{"compound": "Cs3RbK2BiAs", "space_group": "P3m1", "system": "2 + 2 superlattice", "method": "HSE06", "calculated bandgap [eV]": 0.43}
{"compound": "Sr3Ca3SeTeS4", "space_group": "C2", "system": "2 + 2 superlattice", "method": "HSE06", "calculated bandgap [eV]": 2.91}
{"compound": "Y4AgAuMg2", "space_group": "P4/nmm", "system": "2:2 superlattice", "method": "PBEsol", "average DOS within approximately ±0.4 eV of the Fermi level [states/eV per atom]": 1.001}
{"compound": "Pd2NiPtSi2", "space_group": "P21/m", "system": "2:2 superlattice", "method": "PBEsol", "calculated bandgap [eV]": 0.00}